First-principles data

According to PW6B95-D3(BJ)//ωB97X-D3(BJ), an intermediate in the gas-phase ligand-exchange reaction InF3 + BH3 → InHF2 + BH2F (S = 0, new bonds formed and old bonds not yet broken) (remark: not checked against measurements) has a 298 K enthalpy referenced to the isolated reactants of -131.3 kJ mol⁻¹.

According to PBE0-D3(BJ)//ωB97X-D3(BJ), the reactant complex of the gas-phase oxidative addition MoCp2 + Si2H6 → Mo(SiH3)2Cp2 (triplet) (remark: not checked against measurements) has a 298 K enthalpy referenced to the isolated reactants of -14.7 kJ mol⁻¹.

At the ωB97M-V//ωB97X-D3(BJ) level, the product complex of the gas-phase protolysis Rh(Me-amd)(CO)2 + HCOOH → Rh(HCOO)(CO)2 + HMe-amd (singlet; HMe-amd: N,N'-dimethylacetamidine, Me-amd: N,N'-dimethylacetamidinate) (remark: not checked against measurements) shows a 298 K enthalpy referenced to the isolated reactants of -98.4 kJ mol⁻¹.

At the PW6B95-D3(BJ)//ωB97X-D3(BJ) level, the reactant complex of the gas-phase reaction Hf(N(CH3)2)3Cp + Si(OH)(NH2)3 → Hf(OSi(NH2)3)(N(CH3)2)3 + CpH (singlet; second reactant: a molecular model of a silanol on nitride; surface modeled: silicon nitride) (remark: not checked against measurements) shows a 298 K enthalpy referenced to the isolated reactants of -37.8 kJ mol⁻¹.